compound & system & theory & remark & result \\
\hline
amorphous Si3N4 with 4.3 NH2 and 4.3 NH per nm² & reaction N-H* + MoO2Cl2 → N-MoO2Cl* + HCl at a full inhibitor layer of trichloro(propyl)silane (bound by Si(nPr)Cl3 + H* → SiC3H7Cl2* + HCl; 2.6 per nm²), less one molecule per cell,, 1.16 nm² cell & r²SCAN+rVV10 & not checked against measurements; from a constrained structure, not a true saddle; its edge-sharing tetrahedra may be unusually reactive; one patch of a glass that a learned potential made; the slab has a lower form & TS energy relative to separated reactants 0.23 eV; transition-state energy relative to the adsorbed state 0.84 eV \\
OH-terminated a-MoO$_{3}$ (4.1 OH/nm²) as a model for molybdenum native oxide & reaction O-H* + HfI4 → O-HfI3* + HI, in-plane cell area 1.46 nm² & r²SCAN+rVV10 & this method missed its lab check on barriers; one patch of a glass that a learned potential made & TS energy relative to separated reactants -0.73 eV \\
amorphous HfO2 with 6.7 OH per nm² & reaction HfCl4 → HfCl3* + Cl* at a full inhibitor layer of trimethoxy(propyl)silane (bound by Si(nPr)(OMe)3 + H* → SiC5H13O2* + CH4O; 2.5 per nm²), 1.19 nm² cell & optB88-vdW//r²SCAN+rVV10 & not checked against measurements; from a constrained structure, not a true saddle; one patch of a glass that a learned potential made; the top may be a constrained point on the way into the layer & TS energy relative to separated reactants -0.50 eV; inhibitor-induced shift in transition-state energy (inhibited minus uninhibited surface, each at its best site) 1.51 eV \\
OH-containing amorphous SiO$_{2}$ (OH/Si molar ratio 1/6, cell composition Si$_{36}$O$_{75}$H$_{6}$) & reaction Si-O + NH3 → Si-NH2 + H-O of one molecule with one Si-O bond, breaking one 1.64 Å bond, chosen for its low saddle-point energy, between an attacked Si with 4 O ligands and a leaving O linking 2 Si at an angle of 120° & r²SCAN on r²SCAN+rVV10 geometries & barely checked against measurements; the glass is a bond-switching model; probably about 0.2 eV too low, to judge by coupled cluster on molecules & ΔE‡ (relative to the separated gas molecule and glass) 0.54 eV; activation energy E$_{a}$ from the lowest-energy pre-reaction state at the bond 0.90 eV \\